Simulation summary

* a-InGaZnO (In:Ga:Zn = 2:1:3), O atom (bonded to 1 In and 3 Zn at 1.93 to 2.20 Å), defect-free, quenched sample 7: r²SCAN (remark: such values missed their lab check; a learned potential made the glass) ¹⁷O quadrupolar coupling constant C_Q -1.68 MHz, η_Q 0.62